DFT results

r2SCAN+rVV10 run on K2Cd6Te7 (space group P42nm) finished: calculated energy gap = 1.54 eV
HSE06 run on ZnAlP2N5 (space group Cm) finished: calculated energy gap = 3.94 eV
HSE06 run on vacancy-ordered double perovskite Cs2SnCl6 finished: calculated energy gap = 4.04 eV [lab value: band gap = 3.9 eV (vacancy-ordered double perovskite)]
HSE06 run on PdGeSe (space group Pca21) finished: calculated energy gap = 0.00 eV
HSE06 run on Ga2GeAs2 (space group R3m) finished: calculated energy gap = 1.15 eV
DD-RSH-CAM run on C2H2B3N3 (space group R3m) finished: calculated energy gap = 5.57 eV
HSE06 run on ZnIn2As2I2 (space group Pmn21) finished: calculated energy gap = 0.90 eV
HSE06 run on KAgF3 (space group Pnma) finished: calculated energy gap = 2.35 eV